Simulation summary

MS0 run on MgSnF₆ (No. 225) finished: electron effective mass = 0.62 m_0
r²SCAN run on CsLiTe (P-6m2) finished: electron effective mass = 0.32 m_0
EV93 run on ordered LiInS₀.₅Te₁.₅ (No. 5) finished: electron effective mass = 0.31 m_0
HLE16 run on KNa3S2 (P-4m2) finished: electron effective mass = 0.45 m_0
BEEF-vdW run on Sr₃PCl₃ (No. 221) finished: electron effective mass = 0.48 m_0
r²SCAN run on SrSnSb₂O₈ (No. 12) finished: electron effective mass = 0.38 m_0
HISS+SOC run on Ca₂Mg₂PAsI₂ (No. 10) finished: electron effective mass = 0.30 m_0
r²SCAN run on Sr₃Ca₅N₄Se (No. 8) finished: electron effective mass = 1.30 m_0